Crystal & Space group & Case & Theory & Mean outward relaxation of the nearest neighbours around the defect [Å] & max. displacement of host atoms [Å] \\
\hline
monoclinic BeZnTe₂ & Cm & neutral missing tellurium atom (site 3 of 4), 32-atom cell & r2SCAN & -0.106 & 0.837 \\
MgHgSe2 & Pmn21 & neutral Mg vacancy, 32-atom cell & r2SCAN & -0.144 & 0.259 \\